Calculated properties

SOGGA11 predicts that B3 BeSe (P = 5 GPa) has a static dielectric constant of 8.
PBEsol gives tetragonal Au2Ta (space group I4/mmm) (lattice fixed to that of HfAu2) a resistivity times mean free path, ρλ (in the basal plane) of 10.54 10⁻¹⁶ Ω m² and a resistivity times mean free path, ρλ (along c) of 11.60 10⁻¹⁶ Ω m².